Mo1 Ru1 Ti2 [#225]
functional: PET-OMat-S (machine-learned potential)
K0: 187 GPa

In1 Mg5 Zn1 [#123]
functional: PBEsol
K0: 41 GPa

Cl1 H2 I3 Y2 [#156]
functional: LDA
K0: 31 GPa

In1 Sb1 Sn1 [#156]
functional: SevenNet-l3i5 (machine-learned potential)
K0: 29 GPa